Simulation summary

MgVZn6 [P4/mmm, No. 123] / DFT (r2SCAN) / net magnetic moment: 0.00 μB per atom
Mn3Si [Fm-3m, No. 225] / DFT (r2SCAN) / net magnetic moment: 0.25 μB per atom
GeLiTe3V [P21/m, No. 11] / r2SCAN+rVV10 / net magnetic moment: 0.00 μB per atom
Li3Pu3S8Ta [R-3m, No. 166] / DFT (r2SCAN) / net magnetic moment: 1.07 μB per atom
Br6H2Re [P21/c, No. 14] / r2SCAN+rVV10 / net magnetic moment: 0.00 μB per atom
Mn4Fe2GeSi [P-4m2] / DFT (r2SCAN) / net magnetic moment: 0.34 μB per atom
Ba2LaNpS6 [P21/c] / r2SCAN+rVV10 / net magnetic moment: 0.00 μB per atom
IrO5RbSr2 [Immm, No. 71] / DFT (r2SCAN) / net magnetic moment: 0.00 μB per atom